Calculated properties

We ran r²SCAN+rVV10 on tetragonal (P42/nmc) HfO₂:Sm with Sm at a cation-site fraction of 18.8% and compensating V_O at an O-site fraction of 4.69% (stress-free, one quasi-random Hf26Sm6O61 cell) (remark: not checked against measurements; the tetragonal cell is distorted, and is tetragonal only on average; nearer to cubic than to tetragonal) and found that its smallest of the three pseudocubic lattice parameters is 5.141 angstrom, its intermediate pseudocubic lattice parameter is 5.142 angstrom and its length of the longest pseudocubic cell edge is 5.150 angstrom.